DFT results

* Hf2I3Br3 (P-62m): r2SCAN+rVV10 shifted to the HSE06 gap refractive index at long wavelengths 2.95, electronic permittivity 8.71, birefringence at long wavelengths 1.910, birefringence at 589 nm 1.550, onset of direct absorption at 1 per μm 1.05 eV, calculated onset above band gap 0.44 eV
* MnSr2F6 (P42/mnm, No. 136): r2SCAN+U shifted to the HSE06 gap refractive index at long wavelengths 1.43, electronic permittivity 2.05, refractive index at 589 nm 1.44, birefringence at long wavelengths 0.022, birefringence at 589 nm 0.023, Abbe number 86
* Rb2Ga2As2O7 (P-3m1): r2SCAN shifted to the HSE06 gap refractive index at long wavelengths 1.69, electronic permittivity 2.86, refractive index at 589 nm 1.72, birefringence at long wavelengths 0.045, birefringence at 589 nm 0.051, Abbe number 37
* Ca2SiO4 (P21/m, No. 11): r2SCAN shifted to the HSE06 gap refractive index at long wavelengths 1.70, electronic permittivity 2.89, refractive index at 589 nm 1.72, birefringence at long wavelengths 0.037, birefringence at 589 nm 0.038, Abbe number 59 [observed: Ca2SiO4 (larnite): refractive index = 1.715 (at 589 nm, single tabulated value); Ca2SiO4 (larnite, P21/c): size of the birefringence = 0.023 (at 589 nm)]
* LiBF4 (P3121, No. 152): r2SCAN shifted to the HSE06 gap refractive index at long wavelengths 1.29, electronic permittivity 1.67, refractive index at 589 nm 1.30, birefringence at long wavelengths 0.001, birefringence at 589 nm 0.001, Abbe number 160
* Ag2SrO2 (I41/amd, No. 141): r2SCAN shifted to the HSE06 gap refractive index at long wavelengths 2.26, electronic permittivity 5.12, refractive index at 589 nm 2.39, birefringence at long wavelengths 0.037, birefringence at 589 nm 0.076, onset of direct absorption at 1 per μm 3.23 eV
* AlBa3As3 (Cmce, No. 64): r2SCAN+rVV10 shifted to the HSE06 gap refractive index at long wavelengths 2.89, electronic permittivity 8.34, refractive index at 589 nm 3.39, birefringence at long wavelengths 0.118, birefringence at 589 nm 0.058, onset of direct absorption at 1 per μm 1.40 eV
* Rb2GeB4O9 (P21, No. 4): r2SCAN shifted to the HSE06 gap refractive index at long wavelengths 1.56, electronic permittivity 2.42, refractive index at 589 nm 1.57, birefringence at long wavelengths 0.024, birefringence at 589 nm 0.025, Abbe number 75
* Cu2ZnTiS4 (I-42m): r2SCAN shifted to the HSE06 gap refractive index at long wavelengths 2.91, electronic permittivity 8.48, refractive index at 589 nm 3.62, birefringence at long wavelengths 0.176, birefringence at 589 nm 0.487, onset of direct absorption at 1 per μm 1.92 eV
* Ho2CaS4 (Pnma, No. 62): r2SCAN shifted to the HSE06 gap refractive index at long wavelengths 2.36, electronic permittivity 5.57, refractive index at 589 nm 2.49, birefringence at long wavelengths 0.077, birefringence at 589 nm 0.096, onset of direct absorption at 1 per μm 3.22 eV
* NbLuSr2O6 (P21/c, No. 14): r2SCAN shifted to the HSE06 gap refractive index at long wavelengths 2.02, electronic permittivity 4.07, refractive index at 589 nm 2.06, birefringence at long wavelengths 0.008, birefringence at 589 nm 0.009, Abbe number 33
* C8H6Cl2O2 (P-1, No. 2): r2SCAN+rVV10 shifted to the HSE06 gap refractive index at long wavelengths 1.79, electronic permittivity 3.19, refractive index at 589 nm 1.83, birefringence at long wavelengths 0.407, birefringence at 589 nm 0.455, Abbe number 24
* Zn2CdNaF7 (Imma, No. 74): r2SCAN shifted to the HSE06 gap refractive index at long wavelengths 1.49, electronic permittivity 2.21, refractive index at 589 nm 1.50, birefringence at long wavelengths 0.004, birefringence at 589 nm 0.004, Abbe number 78
* C13H9N5O2 (P-1, No. 2): r2SCAN+rVV10 shifted to the HSE06 gap refractive index at long wavelengths 1.92, electronic permittivity 3.68, refractive index at 589 nm 2.02, birefringence at long wavelengths 0.672, birefringence at 589 nm 0.845, Abbe number 9.0
* ScRb3Sb2 (Ibam, No. 72): r2SCAN+rVV10 shifted to the HSE06 gap refractive index at long wavelengths 2.46, electronic permittivity 6.04, refractive index at 589 nm 3.15, birefringence at long wavelengths 0.175, birefringence at 589 nm 0.175, onset of direct absorption at 1 per μm 1.81 eV
* RuLi3H7 (P42/mnm, No. 136): r2SCAN shifted to the HSE06 gap refractive index at long wavelengths 1.99, electronic permittivity 3.96, refractive index at 589 nm 2.04, birefringence at long wavelengths 0.064, birefringence at 589 nm 0.067, Abbe number 28